HSE06 hybrid DFT run on Ag4HgGe2S7 (Cc), point defect Bi_S (site 2 of 7), 1 out of 14 (remark: doubtful: a missing or small moment may come from starting with too little spin, or none) finished: calculated largest spacing between adjacent energy levels near the Fermi level = 0.396 eV, calculated energy separation between the highest filled and lowest empty states = 0.000 eV, cell spin magnetic moment = 0.000 μ_B, max. atomic spin moment m_s = 0.000 μ_B
EAM (force field) run on FePtNi2 (I-4m2) finished: volume = 12 Å³ per atom
PET-MAD-S 1.6 (machine-learned potential) run on CaMgLaAg (P4mm), point defect In_Mg, 1 out of 8 finished: ΔE_sub = -1.1 eV
PBEsol+DMFT run on V4N (Pm-3m) finished: largest persistent d-electron local moment in the paramagnet = 0.435 μ_B, largest unscreened (instantaneous) d-shell local moment = 2.009 μ_B, mass enhancement m*/m = 1.397
HSE06 hybrid DFT run on CaC4O4 (I4_1/amd), (110) surface, 7.3 Å thick finished: E_vac − E_CBM = 3.0 eV
r2SCAN meta-GGA run on Nb4AlC3 (P63/mmc), Li substituting for Nb (3-fold site), 12.5% Li finished: unit-cell parameter a = 3.141 Å, c-axis lattice parameter = 24.55 Å, ΔV/V (per-atom volumes) = 1.133 %
DFT (PBEsol) run on CuZnOS (P3m1), (11-20) surface, 8.3 Å thick finished: work function φ = 5.7 eV
HSE06 hybrid DFT run on Na2SVO4F3 (P-1), neutral point defect v_V (site 1 of 2), 44 atoms per supercell finished: calculated largest spacing between adjacent energy levels near the Fermi level = 2.507 eV, calculated energy separation between the highest filled and lowest empty states = 2.507 eV, cell spin magnetic moment = 3 μ_B, max. atomic spin moment m_s = 0.843 μ_B
DFT (PBEsol) run on ε-Ti2N (P4_2/mnm) finished: D(E) averaged from about 0.2 eV below to about 0.2 eV above E_F = 0.477 states/eV per atom
DFT (PBEsol) run on Tl3In2I5 (C2/m), neutral point defect I_i, relative to the pure elements, supercell of 30 atoms finished: E_form = 0.3 eV
HSE06 hybrid DFT run on AgCu8Se6 (R-3), point defect Te_Se, 1 out of 12 (remark: doubtful: the cells may differ in a second way, such as a distortion that only some of them made, so their differences needn't come from the stated change) finished: ΔE_sub = 0.0 eV
r2SCAN meta-GGA run on Ta5In (C2/m), vanadium incorporated on the Ta sublattice (site 1 of 3), 1 out of 20 finished: D(E) averaged from about 0.4 eV below to about 0.4 eV above E_F = 0.819 states/eV per atom